Au2In in P63/mmc, no. 194
functional: SevenNet-l3i5 (machine-learned potential)
formation energy per atom: -0.13 eV/atom

Cs2F6MoTl in Fm-3m, no. 225
functional: DFT-PBE
formation energy per atom: -2.42 eV/atom

CsLiS in P63/mmc, no. 194
functional: PET-OMAD-S+D3(BJ) (machine-learned potential)
formation energy per atom: -1.31 eV/atom

AlB7N8 in Cm, no. 8
functional: DFT (LDA)
remark: doubtful: it includes the strain energy of another functional's geometry
formation energy per atom: -1.35 eV/atom

MoN3W2 in P-6m2, no. 187
functional: DFT-PBEsol
formation energy per atom: -0.37 eV/atom

Co2Fe5NiPt2 in P4/mmm, no. 123
functional: SevenNet-l3i5 (machine-learned potential)
remark: doubtful: it relaxed to a cell whose proportions differ from the given one's by over 8%
formation energy per atom: -0.12 eV/atom

CoFe2Ni in R-3m, no. 166
functional: vdW-DF-cx
remark: doubtful: it includes the strain energy of another functional's geometry
formation energy per atom: 0.05 eV/atom

GeMgO2 in P3m1, no. 156
functional: DFT-PBEsol
formation energy per atom: -1.68 eV/atom

AlCe2O6Ru in I4/m, no. 87
functional: DFT-PBE
formation energy per atom: -2.61 eV/atom

Bi2ClIO2 in Pmn21, no. 31
functional: DFT-r2SCAN
remark: doubtful: it includes the strain energy of another functional's geometry
formation energy per atom: -1.15 eV/atom

Cr2MnP3 in P-3m1
functional: DFT-PBE
remark: doubtful: it includes the strain energy of another functional's geometry
formation energy per atom: -0.50 eV/atom

Nb4SSe7 in P3m1
functional: PBE+D3(BJ)
formation energy per atom: -0.88 eV/atom

Hg3SSe5Zn3 in P3m1, no. 156
functional: DFT-PBEsol
formation energy per atom: -0.40 eV/atom

Ag3Al3CuPt in P4mm, no. 99
functional: PET-OMat-S (machine-learned potential)
formation energy per atom: -0.19 eV/atom

NbO6Rb2Ta in Fm-3m, no. 225
functional: DFT-r2SCAN
formation energy per atom: -2.79 eV/atom

Mo3HfS8 in P-6m2
functional: r2SCAN+rVV10
remark: doubtful: it includes the strain energy of another functional's geometry
formation energy per atom: -1.14 eV/atom

zinc-blende AlSb
functional: DFT-PBEsol
formation energy per atom: -0.11 eV/atom
lab value: formation enthalpy = -50.2 kJ/mol (zincblende, 300 K)

SSeSn, two-dimensional (2D) nanosheet
functional: DFT-PBEsol
formation energy per atom: -0.36 eV/atom

Mo2NbReSe8 in Imm2, no. 44
functional: optB88-vdW
formation energy per atom: -0.66 eV/atom

Al2GeNa2Si in P4mm, no. 99
functional: DFT-PBE
formation energy per atom: -0.15 eV/atom

GeO6SnZn2 in R3, no. 146
functional: MACE-MPA-0+D3(BJ) (machine-learned potential)
formation energy per atom: -1.75 eV/atom

CoGeNi3Si3 in Pm, no. 6
functional: DFT-PBEsol
formation energy per atom: -0.54 eV/atom

ordered Ta0.5Nb0.5C in Fd-3m, no. 227
functional: PET-MAD-S 1.6 (machine-learned potential)
formation energy per atom: -0.72 eV/atom

Co3Cu3NiZn in P-6m2, no. 187
functional: DFT-PBEsol
formation energy per atom: 0.07 eV/atom